DFT results

1. C4H4CuO6 (P2_12_12, #18): r²SCAN+rVV10 net spin moment 0.07 μB/atom
2. Ni4ZnAl5 (P4/mmm, #123): r²SCAN density of electronic states at ε_F 0.30 per eV per atom
3. SrAsO3 (Cm, #8): r²SCAN convex hull distance ΔE_hull 123 meV/atom, cohesive energy (E_coh) 4.84 eV per atom, mass per unit volume 4.27 g/cc
4. Tb2Al3Ge4 (Cmce, #64): r²SCAN interband part of Im ε(ω) at a photon energy of 3 eV 23, interband part of Im ε(ω) at a photon energy of 5 eV 8.2
5. ScMgGaAl (Pmmm): r²SCAN nearest-neighbour Mg–Al distance 2.94 Å, nearest-neighbour Sc–Ga distance 2.94 Å
6. K3Ba2AmO6 (C2/m): r²SCAN average Bader volume of K 20.6 Å3, average Bader volume of Ba 25.0 Å3, average Bader volume of Am 15.0 Å3, average Bader volume of O 17.1 Å3
7. NaIF6 (R-3, #148): r²SCAN with spin–orbit coupling hole-band spin splitting 0.00 meV, linear spin-splitting coefficient for holes 0.00 eV Å, SOC-induced conduction-band spin splitting 0.00 meV, conduction-band spin-splitting coefficient α 0.00 eV Å
8. Mg4Pt2Au (R-3m, #166): r²SCAN bulk modulus 94 GPa
9. YGaBr (P-3m1, #164): r²SCAN+rVV10 bare plasma frequency ω_pl 1.12 eV, rms electron group velocity at E_F 2.54 ×10⁵ m/s, ρ_0 × λ 105 ×10⁻¹⁶ Ω m², minimum plasma frequency 0.57 eV, Drude plasma energy (maximum over directions) 1.32 eV, best-axis ρλ 78.5 ×10⁻¹⁶ Ω m²
10. Mg4IrAu2 (R-3m, #166): r²SCAN spectral width of the hyperbolic regime 0.00 eV, mean imaginary part of the interband dielectric function from 800 to 2500 nm 25
11. NaLi3TiS4 (P-43m, #215): r²SCAN nearest-neighbour Ti–S distance 2.25 Å, nearest-neighbour Li–S distance 2.47 Å, nearest-neighbour Na–S distance 2.86 Å
12. Li3AuHg2In3 (P-62m, #189): r²SCAN real permittivity ε′ at 633 nm -8.7, imaginary part of the dielectric function at 633 nm 22
13. Sr3ErRhO6 (R-3c, #167): r²SCAN C11 192 GPa, C12 77.4 GPa, C13 69.8 GPa, C33 273 GPa, C44 69.7 GPa, C14 10.9 GPa
14. Y4Ir2Ga (R-3m, #166): r²SCAN average Bader charge of Y 1.57 e, average Bader charge of Ir -2.61 e, average Bader charge of Ga -1.05 e
15. KMgH2F (P4/mmm, #123): r²SCAN F-site V_zz 4.62 ×10²¹ V/m², F-site field-gradient asymmetry parameter 0.00
16. CrMnIrGe (F-43m): r²SCAN D(E_F) with spin-orbit interaction 0.41 per eV per atom